Computed values

With transition-state theory on r2SCAN+rVV10, we obtain for the reaction O-TaCl4* + H → O-TaCl3* + HCl (ligand's removal by a hydrogen atom; following O-H* + TaCl5 → O-TaCl4* + HCl; the grafted Ta is bonded to one O and one OH of the surface) on hydroxylated α-cristobalite SiO2(101) (single silanols, 4.9 OH/nm²) (in-plane supercell area of 1.63 nm²) (remark: not checked against measurements) a common logarithm of the reaction rate in s⁻¹ per open site under 1 Torr of reactant gas at 100 °C of 5.2, a common logarithm of the reaction rate in s⁻¹ per open site under 1 Torr of reactant gas at 200 °C of 5.3, a common logarithm of the reaction rate in s⁻¹ per open site under 1 Torr of reactant gas at 300 °C of 5.3 and a common logarithm of the reaction rate in s⁻¹ per open site under 1 Torr of reactant gas at 400 °C of 5.4.
With transition-state theory on HSE06-D3(BJ)//r2SCAN+rVV10, we obtain for the etch step (*Si)2(*SiCl)Si• + CH3Cl(g) → (*Si)2(*SiCl)SiCl + CH3(g) (the dangling bond taking Cl from CH3Cl) on mono-Cl-terminated Si(100)-(2×1) (one Cl bonded to each dimer atom) (surface area of 1.18 nm² per cell) (remark: this method missed its lab check on barriers; semilocal DFT tends to lower or remove radicals' barriers) a log10 of the gas-surface reaction rate per open site in s⁻¹ at 1 Torr and 25 °C, gas phase as the initial state of 1.1, a log10 of the gas-surface reaction rate per open site in s⁻¹ at 1 Torr and 250 °C, gas phase as the initial state of 1.8, a log10 of the gas-surface reaction rate per open site in s⁻¹ at 1 Torr and 600 °C, gas phase as the initial state of 2.5, a log10 of the first-order rate constant in s⁻¹ for reaction of the adsorbed reactant at 25 °C of 6.3, a log10 of the first-order rate constant in s⁻¹ for reaction of the adsorbed reactant at 250 °C of 8.9 and a log10 of the first-order rate constant in s⁻¹ for reaction of the adsorbed reactant at 600 °C of 10.3.